Calculated properties

clean Cu(111), reaction Ru(tmm)(CO)3 → C7H5O3Ru* + H* (by C-H scission; Ru(tmm)(CO)3 = tricarbonyl(trimethylenemethane)ruthenium), 0.88 nm² surface unit cell / r²SCAN+rVV10 / q<sub>B</sub>(reacting C, TS) from Bader charge analysis: -0.43 e / q<sub>B</sub>(reacting H, TS) from Bader charge analysis: -0.11 e
clean Ru(0001), reaction Ru(tmm)(CO)3 → Ru(tmm)(CO)2* + CO* (Ru(tmm)(CO)3 = tricarbonyl(trimethylenemethane)ruthenium) at a full inhibitor layer of (3-aminopropyl)triethoxysilane (bound by APTES → SiC9H22NO3* + ½ H2; 1.3 per nm²), 1.57 nm² surface unit cell / r²SCAN+rVV10 (remark: the inhibitors move aside, over an unknown barrier) / q<sub>B</sub>(reacting C, TS) from Bader charge analysis: 0.69 e
bare W(110), reaction Hf(NMe2)4 → C8H23HfN4* + H* (by C-H scission; Hf(NMe2)4 = tetrakis(dimethylamido)hafnium) at a full inhibitor layer of 1-hexene (bound by BuCHCH2 → C6H11* + ½ H2; 3.4 per nm²), 1.48 nm² cell / r²SCAN+rVV10 (remark: the inhibitors move aside, over an unknown barrier) / q<sub>B</sub>(reacting C, TS) from Bader charge analysis: 0.26 e / q<sub>B</sub>(reacting H, TS) from Bader charge analysis: -0.23 e
clean (100)-oriented TiN surface, reaction Ru(EtCp)2 → C14H17Ru* + H* (by C-H scission, on the surface's metal atoms; Ru(EtCp)2 = bis(ethylcyclopentadienyl)ruthenium) at a full inhibitor layer of diethyl disulfide (bound by Et2S2 → 2 C2H5S*; 2.8 per nm²), less one molecule per cell,, 1.78 nm² surface unit cell / r²SCAN+rVV10 / q<sub>B</sub>(reacting C, TS) from Bader charge analysis: -0.32 e / q<sub>B</sub>(reacting H, TS) from Bader charge analysis: -0.22 e